Computed values

Crystal  Case  Theory  Remark  Result
Si  V_Si-Se_Si complex, lowest-energy configuration for each charge state  HSE06  -  lowest diagonal component of the elastic dipole tensor in its principal axes, for charge state -1 and a Fermi level at the valence band edge (positive if it swells the crystal) -17.0 eV; median eigenvalue of P_ij for q = -1 and E_F = E_v (positive = lattice expansion) -6.1 eV; highest elastic dipole principal value for the defect with charge -1, Fermi level at the top of the valence band (expansion positive) -4.6 eV
GaAs  Ga_As-As_Ga complex, charge +1, spin 1/2, about Cs symmetry, nucleus: As with 3 As at 2.47 Å and 1 Ga at 2.52 Å, part of the defect, 2.52 Å from the atom with the most spin  DD-PBE0 on HSE06 geometries  probably depends on the cell's size; sensitive to the k-mesh; the isotropic part lacks core polarization  A_iso(⁷⁵As) -29.1 MHz; ⁷⁵As anisotropic hyperfine constant b (A∥ = a + 2b) 0.43 MHz
clean hexagonal La2O3(0001) slab  ordered monolayer of the alcohol C10H5F17O (R-OH → RO* + H*, R = 1H,1H,2H,2H-perfluorodecyl, H* on a surface anion)  rev-vdW-DF2  this kind of calculation missed its lab check; at one density or more, includes a rearrangement of the surface  coverage Γ of lowest E per molecule (tested at 2.49, 2.99 and 3.74) 2.99 molecules/nm²
h-BN  B_N, total magnetic moment 1 μB for q = +1 and 0 μB for q = 0  DD-r2SCAN  one vibration describes it poorly; such values missed their lab check  dimensionless Huang–Rhys coupling constant S for the defect relaxing in charge state +1 from its charge 0 geometry 20; effective phonon energy ħΩ in charge state +1, along the +1/0 configuration coordinate 30 meV; dimensionless Huang–Rhys coupling constant S for the defect relaxing in charge state 0 from its charge +1 geometry 93; effective phonon energy ħΩ in charge state 0, along the +1/0 configuration coordinate 16 meV; emission linewidth at 0 K for electron capture by the +1 charge state 0.39 eV